Computed values

formula & symmetry & case & theory & remark & result \\
\hline
Ti(CH$_3$)Cl$_3$* + SiI$_3$* → Ti(CH$_3$)Cl$_2$* + SiClI$_3$* over Si-terminated C49 TiSi$_2$(021), with the axes ordered a < c < b & - & - & harmonic transition-state theory on RPBE//rev-vdW-DF2 & the surface itself rearranges; DFT didn't follow the whole path & base-10 logarithm of the per-site reverse rate constant in s⁻¹ at 300 °C and unit coverages 11.6 \\
BN & F-43m & Cr on B's site, charge +1, spin 1, about Td symmetry, nucleus: B with 4 N at 1.56 to 1.57 Å, 4.43 Å from the atom with the most spin, mean of 12 alike & r2SCAN on HSE06 geometries & in a test radical the isotropic part was over 25% off the all-electron value & isotropic ¹¹B hyperfine coupling constant -0.03 MHz; A$_{dip}$(¹¹B) (A∥ = A$_{iso}$ + 2A_dip) 0.27 MHz \\
Ru impurity at the Σ7 (321)[$\bar{1}$11] symmetric tilt grain boundary of face-centered cubic Cu & - & Cu substitutional site, 3.0 Å off the boundary plane, 1 solute/0.96 nm² & r2SCAN & this method missed its lab check & E$_{seg}$ relative to a substitutional site in bulk Cu (negative if bound) -0.09 eV \\
MgO & Fm-3m & Ni on Mg's site, net spin 0 μB at charge +2 and 1 μB at charge +1 & HSE06 & such energies were too low in their lab check & vertical emission energy for radiative electron capture at charge state +2 4.52 eV; E$_{opt}$ (vertical), hole photoionization to the valence band from charge +2 2.02 eV \\